Calculations on CaLaCu2Pb2 (space group P-3m1) with vdW-DF3-opt1 yield a density of states within about 0.2 eV of the Fermi level of 0.450 states/eV per atom.
With LDA, we obtain for trigonal intermetallic CoCu2 (space group #164) a density of states within about 0.2 eV of the Fermi level of 0.826 states/eV per atom, a mean Fermi velocity of 3.704 10⁵ m/s, a spin polarisation near the Fermi level of -53.37 %, a largest spin moment on one atom of 1.417 μB, a magnetocrystalline anisotropy (positive for an easy axis) of 0.015 meV/atom and a magnetocrystalline anisotropy per volume (positive for an easy axis) of 0.212 MJ/m³.
With r2SCAN, we obtain for orthorhombic La5N4As (space group #71) a density of states within about 0.2 eV of the Fermi level of 0.061 states/eV per atom.
Calculations on rhombohedral intermetallic SrMgPt4Sn2 (space group #166) (+1.5% [0001] uniaxial strain) with WC yield a density of states within about 0.2 eV of the Fermi level of 0.362 states/eV per atom.
Calculations on WPtNi6 (space group P4/mmm) with HSEsol yield a density of states within about 0.2 eV of the Fermi level of 0.335 states/eV per atom.
Calculations on IrCuAl2 (space group Cmme) (at 6 GPa) with r2SCAN yield a density of states within about 0.2 eV of the Fermi level of 0.072 states/eV per atom.
With rev-vdW-DF2, we obtain for orthorhombic SnSi4C3Ge2 (space group #44) (-1% isotropic strain within the (100) plane) a density of states within about 0.2 eV of the Fermi level of 0.179 states/eV per atom, an energy relative to the unstrained cell of 1.390 meV/atom and a mean in-plane stress, positive in tension of -1.256 GPa.
With r2SCAN, we obtain for cubic intermetallic W3Ir (space group #223) (cell parameters taken from V3Ir) a density of states within about 0.2 eV of the Fermi level of 0.713 states/eV per atom.
Calculations on ReMoPAs3 (space group Cm) with HSE06 yield a density of states within about 0.2 eV of the Fermi level of 0.384 states/eV per atom.
With PBEsol, we obtain for rhombohedral CuCrTe2 (copper chromium telluride) (space group #166) (at p = 2 GPa) a density of states within about 0.2 eV of the Fermi level of 0.300 states/eV per atom, a mean Fermi velocity of 3.017 10⁵ m/s, a spin polarisation near the Fermi level of 19.00 % and a largest spin moment on one atom of 2.941 μB.
Calculations on CaNiCoC2 (space group I-4m2) with MS-PBEl yield a density of states within about 0.2 eV of the Fermi level of 0.580 states/eV per atom.
Calculations on tetragonal intermetallic La2Pd2In (space group #127) with AM05 (remark: doubtful) yield a density of states within about 0.2 eV of the Fermi level of 0.573 states/eV per atom.
With WC, we obtain for tetragonal Ba2SrInO (barium strontium indium oxide) (space group #123) a density of states within about 0.2 eV of the Fermi level of 0.721 states/eV per atom.
Calculations on tetragonal intermetallic CaIr2In2 (space group #139) (+3% [001] uniaxial strain) with vdW-DF-C09 yield a density of states within about 0.2 eV of the Fermi level of 0.482 states/eV per atom, an energy relative to the unstrained cell of 5.002 meV/atom and a uniaxial stress, positive in tension of 2.806 GPa.
With r2SCAN, we obtain for Sr2AgBi (space group P4/mmm) (started as P4/mmm (form 2)) a density of states within about 0.2 eV of the Fermi level of 0.294 states/eV per atom, a mean Fermi velocity of 5.424 10⁵ m/s and an energy relative to the P4/mmm (form 1) structure of -66.15 meV/atom.
Calculations on rhombohedral In2NSb (space group #160) (+3% [0001]/[11-20] shear strain) with PBEsol yield a density of states within about 0.2 eV of the Fermi level of 0.381 states/eV per atom, a mean Fermi velocity of 4.946 10⁵ m/s, an energy relative to the unstrained cell of 0.484 meV/atom and a shear stress of 0.220 GPa.
Calculations on VRh (space group P4/mmm) (+2% uniaxial strain along [100]) with PBEsol yield a density of states within about 0.2 eV of the Fermi level of 1.106 states/eV per atom, a mean Fermi velocity of 4.265 10⁵ m/s, an energy relative to the unstrained cell of 5.086 meV/atom and a uniaxial stress, positive in tension of 6.338 GPa.
With r2SCAN, we obtain for tetragonal intermetallic Ba2Ni4Zn3Ga (space group #115) a density of states within about 0.2 eV of the Fermi level of 0.550 states/eV per atom.
With PBEsol, we obtain for orthorhombic Ti3Nb2ZrGe2Si (space group #38) (ε_biax = +2.4% in the (010) plane, all other strains zero) a density of states within about 0.2 eV of the Fermi level of 0.366 states/eV per atom, an energy relative to the unstrained cell of 20.68 meV/atom and a mean in-plane stress, positive in tension of 8.049 GPa.
Calculations on Ti2CrN3 (space group I4/mmm) with LDA yield a density of states within about 0.2 eV of the Fermi level of 0.395 states/eV per atom, a spin polarisation near the Fermi level of 0.95 % and a largest spin moment on one atom of 1.775 μB.
With PBEsol, we obtain for monoclinic Ge2Sn3C3 (space group #6) a density of states within about 0.2 eV of the Fermi level of 0.077 states/eV per atom.
Calculations on orthorhombic intermetallic Cu5Hg (space group #65) with PBEsol yield a density of states within about 0.2 eV of the Fermi level of 0.295 states/eV per atom, a shear modulus (Hill average) of 43.21 GPa, a Young's modulus (Hill average) of 118.2 GPa, a Poisson's ratio (Hill average) of 0.368, a longitudinal speed of sound in a polycrystal of 4.291 km/s and a transverse speed of sound in a polycrystal of 1.963 km/s.
Calculations on ScOs2 (space group Fd-3m) (on the lattice of NpOs2) with WC yield a density of states within about 0.2 eV of the Fermi level of 1.041 states/eV per atom.
With LDA, we obtain for Hf4Ru3Co (space group Pmmm) (-1% biaxial strain in the (001) plane) a density of states within about 0.2 eV of the Fermi level of 0.599 states/eV per atom and a largest spin moment on one atom of 0.000 μB.